Simulation summary

With PET-MAD-S 1.6 (machine-learned potential), we obtain for MoSi2C3 (P3m1) (remark: without LO-TO splitting) a highest-frequency Γ mode without LO–TO splitting of 845 cm^-1.

With PBE, we obtain for Be2Zn2S3Se (P3m1) a lowest zone-centre optic mode frequency (negative when imaginary) of 51.24 cm^-1, an average ε∞ of 5.875, a directionally averaged long-wavelength refractive index of 2.424 and a Δn (ne − no) of 0.032.